Within PET-OMat-S (machine-learned potential), orthorhombic V2S5 (#65) is found to have a relative energy E_rel (reference: I4/mmm structure) of -72.79 meV/atom.